Task: estimate the ωB97M-V//PBE0-D3(BJ) result for the gas-phase reaction PCl2(OMe) → PCl2 + OMe (remark: not checked against measurements).
Answer: bond dissociation enthalpy, ΔH_298 364.6 kJ/mol, reaction free energy at 298 K and 1 bar 313 kJ/mol, reaction free energy at 500 K and 1 bar 277 kJ/mol and reaction free energy at 700 K and 1 bar 242 kJ/mol